Q: What does rev-vdW-DF2 give for surface-bound W(CH3)6 on silicon-terminated tetragonal WSi2(112)?
A: The largest W-C bond length inside the adsorbate is 2.19 angstrom.